Task: estimate the MACE-MPA-0 (machine-learned potential) result for a (100)-oriented tetragonal MnFe$_2$Pt surface (I4/mmm, no. 139) (3.6 Å slab) (remark: not the ground state).
Answer: E$_{surf}$ 2.00 J/m^2

Task: estimate the r2SCAN+rVV10+SOC result for monoclinic ZrPtSe$_4$ (C2/m, no. 12).
Answer: calculated E$_{gap}$ 0.59 eV

Q: What does DFT-HSE06 give for the (110) surface of MgIrZn (I4mm) (8.9 Å film) (remark: doubtful: it includes the strain energy of another functional's geometry)?
A: The E$_{surf}$ is 1.66 J/m^2.

Task: estimate the r2SCAN+SOC result for Ca$_\text{La}$ in tetragonal MgLaPd$_2$Ga (I$\bar{4}$m2, no. 119) (substitution level 1/5) (remark: doubtful: it includes the strain energy of another functional's geometry).
Answer: substitution energy 0.42 eV

Task: estimate the DFT-PBEsol result for Cd_Cu in Cu2HgSnTe4 (I-42m) (1-in-8 replacement).
Answer: substitution energy -0.19 eV

Task: estimate the DFT-HSE06 result for a (100)-oriented tetragonal Ni$_3$GeSe$_4$ surface (I$\bar{4}$2m, no. 121) (8.1 Å slab).
Answer: average DOS within approximately ±0.2 eV of the Fermi level 0.439 states/eV per atom

Q: What does PET-MAD-S 1.6 (machine-learned potential) give for Cl$_\text{Te}$ in monoclinic CuAlSeTe (Cc, no. 9) (substitution level 1/8)?
A: The substitution energy is -0.10 eV.

Task: estimate the optPBE-vdW result for Zn$_\text{Cu}$ in monoclinic CuHgF$_5$ (C2/m, no. 12) (substitution level 1/4) (remark: doubtful: it includes the strain energy of another functional's geometry).
Answer: substitution energy -1.71 eV